Simulation summary

At the r2SCAN meta-GGA level, grain boundary diffusion of Ni along the Σ5 (310)[001] symmetric tilt grain boundary in fcc Ag (remark: this method missed its lab check) shows an E$_{m}$(Ni_Ag–V_Ag) along [001] of 0.61 eV, an E$_{m}$(Ni_Ag–V_Ag) along [1-30] of 0.69 eV, a nickel interstitial or interstitialcy migration barrier in the [001] direction of 0.66 eV and a nickel interstitial or interstitialcy migration barrier in the [1-30] direction of 0.99 eV.